Calculated properties

We ran r2SCAN on Sc2Ir intermetallic (space group Fd-3m, no. 227) and found that its plasma frequency is 1.43 eV, its rms Fermi velocity is 1.15 ×10⁵ m/s and its resistivity times mean free path is 30.1 ×10⁻¹⁶ Ω m².
We ran r2SCAN on strontium nickel platinum germanide (Sr2Ni3PtGe4) (space group P-4m2, no. 115) and found that its plasma frequency is 4.60 eV, its rms Fermi velocity is 5.30 ×10⁵ m/s, its resistivity times mean free path is 12.7 ×10⁻¹⁶ Ω m², its lowest plasma frequency is 3.15 eV, its highest plasma frequency is 5.17 eV and its resistivity times mean free path along best axis is 9.65 ×10⁻¹⁶ Ω m².
When Y2Zn5Ga3 intermetallic (space group P-4m2, no. 115) is calculated with r2SCAN, the plasma frequency is 5.25 eV, the rms Fermi velocity is 7.94 ×10⁵ m/s, the resistivity times mean free path is 15.0 ×10⁻¹⁶ Ω m², the lowest plasma frequency is 5.10 eV, the highest plasma frequency is 5.32 eV and the resistivity times mean free path along best axis is 14.4 ×10⁻¹⁶ Ω m².
We ran r2SCAN on PdPt9Al2 intermetallic (space group P4/mmm, no. 123) and found that its plasma frequency is 4.21 eV, its rms Fermi velocity is 3.44 ×10⁵ m/s, its resistivity times mean free path is 10.2 ×10⁻¹⁶ Ω m², its lowest plasma frequency is 3.54 eV, its highest plasma frequency is 4.51 eV and its resistivity times mean free path along best axis is 9.09 ×10⁻¹⁶ Ω m².